r2SCAN+rVV10 run on monoclinic C2H7N5O4 [P2_1/c] finished: formation energy per atom = -0.32 eV/atom
r2SCAN run on orthorhombic Y3RuZn [Fmmm] finished: formation energy per atom = -0.34 eV/atom
r2SCAN run on monoclinic Mg4Zn2Ga5 [P2/m] finished: formation energy per atom = -0.10 eV/atom
r2SCAN run on monoclinic La4RhInGe4 [C2/m] finished: formation energy per atom = -0.91 eV/atom
r2SCAN run on monoclinic U2Mo3Si4 [P2_1/c] finished: formation energy per atom = -0.48 eV/atom
r2SCAN+rVV10 run on trigonal Ba3TeS2 [P-3m1] finished: formation energy per atom = -2.31 eV/atom
r2SCAN+rVV10 run on NaTlCl2 [R-3m] finished: formation energy per atom = -1.65 eV/atom
r2SCAN+rVV10 run on Tl2(SeH)Cl [P21/m] finished: formation energy per atom = -0.60 eV/atom
r2SCAN run on orthorhombic Ti2Si [Pnma] finished: formation energy per atom = -0.64 eV/atom
r2SCAN run on tetragonal Ca2Zn4In3Al [P-4m2] finished: formation energy per atom = -0.30 eV/atom
r2SCAN run on monoclinic BaMg9Pd3 [C2/m] finished: formation energy per atom = -0.33 eV/atom
r2SCAN run on NaCuPtO4 [Imma] finished: formation energy per atom = -0.94 eV/atom
r2SCAN+rVV10 run on orthorhombic K5SiP3 [Pnma] finished: formation energy per atom = -0.56 eV/atom
r2SCAN+rVV10 run on orthorhombic CsLiPu2S4 [Cmcm] finished: formation energy per atom = -1.94 eV/atom
r2SCAN run on cubic La21Mn8C12Bi7 [Fm-3m] finished: formation energy per atom = -0.65 eV/atom
r2SCAN run on ZrRh5Al4 [P4/mmm] finished: formation energy per atom = -1.09 eV/atom